DFT results

At the DFT-r2SCAN level, a neutral gallium-on-phosphorus antisite (site 3 of 3) in rhombohedral Ga8NP7 (No. 146) (relative to the pure elements, supercell of 32 atoms) shows a ΔEf of 1.36 eV.